{"compound": "Ir3RhAl6 intermetallic", "space_group": "No. 156", "system": "neutral missing Al atom (site 1 of 6), calculated in a cell of 30 atoms", "method": "PBEsol", "electronic density of states near the Fermi level (within about 0.4 eV) [states/eV per atom]": 0.443}
{"compound": "NbMo15 intermetallic", "space_group": "No. 221", "system": "neutral Nb on the Mo site (site 4 of 4), calculated in a cell of 32 atoms", "method": "WC", "electronic density of states near the Fermi level (within about 0.4 eV) [states/eV per atom]": 0.589}
{"compound": "Ti3Pd5", "space_group": "P4/mmm", "system": "As substituting for Ti (next to 10 Pd and 4 Ti), 16.7% As", "method": "optPBE-vdW", "electronic density of states near the Fermi level (within about 0.4 eV) [states/eV per atom]": 0.818}
{"compound": "cubic Laves phase lanthanum dialuminide", "system": "Cd substitutional on Al, 1 out of 32", "method": "r²SCAN+SOC", "electronic density of states near the Fermi level (within about 0.4 eV) [states/eV per atom]": 0.514}
{"compound": "V5Ga3 intermetallic", "space_group": "No. 119", "system": "neutral missing vanadium atom (next to 6 Ga and 6 V), calculated in a cell of 32 atoms", "method": "WC", "electronic density of states near the Fermi level (within about 0.4 eV) [states/eV per atom]": 0.803}
{"compound": "palladium silver phosphide Pd5AgP", "space_group": "No. 123", "method": "r²SCAN+SOC", "electronic density of states near the Fermi level (within about 0.4 eV) [states/eV per atom]": 0.474}
{"compound": "RhPtCu2 intermetallic", "space_group": "No. 123", "method": "TASK", "electronic density of states near the Fermi level (within about 0.4 eV) [states/eV per atom]": 1.263}
{"compound": "MgLaPt4Al2 intermetallic", "space_group": "No. 166", "system": "neutral interstitial Pt, calculated in a cell of 32 atoms", "method": "r2SCAN", "electronic density of states near the Fermi level (within about 0.4 eV) [states/eV per atom]": 0.360}
{"compound": "B6 C1", "space_group": "No. 166", "method": "r²SCAN+SOC", "remark": "doubtful: the average over energy may be far from the value at the Fermi level itself, and can even change the other way", "electronic density of states near the Fermi level (within about 0.4 eV) [states/eV per atom]": 0.137}
{"compound": "Mg4RhNi intermetallic", "space_group": "No. 97", "method": "PBEsol", "electronic density of states near the Fermi level (within about 0.4 eV) [states/eV per atom]": 0.478}
{"compound": "La4Pt intermetallic", "space_group": "No. 87", "system": "Ag substitutional on Pt, 1 out of 5", "method": "r²SCAN+SOC", "electronic density of states near the Fermi level (within about 0.4 eV) [states/eV per atom]": 1.240}
{"compound": "MoRu4Al3 intermetallic", "space_group": "No. 123", "system": "neutral missing Al atom (site 2 of 3), calculated in a cell of 32 atoms", "method": "PBEsol", "electronic density of states near the Fermi level (within about 0.4 eV) [states/eV per atom]": 0.577}
{"compound": "TaNb6In", "space_group": "Pm-3", "system": "Ag substituting for In, 1 in 4", "method": "mBEEF", "electronic density of states near the Fermi level (within about 0.4 eV) [states/eV per atom]": 1.042}
{"compound": "As1 Cu3 S2 Se2", "space_group": "No. 42", "system": "W substitutional on As, 1 out of 4", "method": "LDA", "electronic density of states near the Fermi level (within about 0.4 eV) [states/eV per atom]": 0.283}
{"compound": "Al4 As3 N1", "space_group": "No. 5", "system": "neutral interstitial Al, calculated in a cell of 48 atoms", "method": "HISS", "electronic density of states near the Fermi level (within about 0.4 eV) [states/eV per atom]": 0.056}
{"compound": "MgPd2Ag intermetallic", "space_group": "No. 123", "method": "BEEF-vdW", "remark": "doubtful: the average over energy may be far from the value at the Fermi level itself, and can even change the other way", "electronic density of states near the Fermi level (within about 0.4 eV) [states/eV per atom]": 0.316}
{"compound": "Ti3Sn intermetallic", "space_group": "No. 221", "method": "rev-vdW-DF2+U", "electronic density of states near the Fermi level (within about 0.4 eV) [states/eV per atom]": 1.484}
{"compound": "lanthanum yttrium boride LaY2B6", "space_group": "No. 166", "method": "HSE06", "electronic density of states near the Fermi level (within about 0.4 eV) [states/eV per atom]": 0.298, "energy of mixing ΔE_mix (reference states: YB2 and LaB2, both in space group P6/mmm) [meV/atom]": 46.02}
{"compound": "La2Rh4AlGe3", "space_group": "P-4m2", "system": "neutral Al interstitial, 30-atom cell", "method": "PBEsol", "electronic density of states near the Fermi level (within about 0.4 eV) [states/eV per atom]": 0.529}
{"compound": "Ir3PtGe4", "space_group": "Pm", "system": "neutral Ge interstitial, 32-atom cell", "method": "MS-PBEl", "electronic density of states near the Fermi level (within about 0.4 eV) [states/eV per atom]": 0.197}
{"compound": "NbRuPt2 intermetallic", "space_group": "No. 123", "method": "HSE06", "electronic density of states near the Fermi level (within about 0.4 eV) [states/eV per atom]": 0.459, "Hill shear modulus [GPa]": 159.8, "aggregate Young's modulus Y (VRH) [GPa]": 406.9, "C11 [GPa]": 458.6, "C12 [GPa]": 222.2, "C13 [GPa]": 215.2}
{"compound": "Sb3Se2", "space_group": "R-3m", "system": "I substituting for Se, 1 in 14", "method": "HISS", "electronic density of states near the Fermi level (within about 0.4 eV) [states/eV per atom]": 0.381}
{"compound": "hafnium rhenium telluride Hf14ReTe10", "space_group": "No. 87", "method": "HSE06", "electronic density of states near the Fermi level (within about 0.4 eV) [states/eV per atom]": 0.315}
{"compound": "Au3Ag2Bi3 intermetallic", "space_group": "No. 193", "system": "neutral Au on the Ag site, calculated in a cell of 32 atoms", "method": "PBEsol", "electronic density of states near the Fermi level (within about 0.4 eV) [states/eV per atom]": 0.373}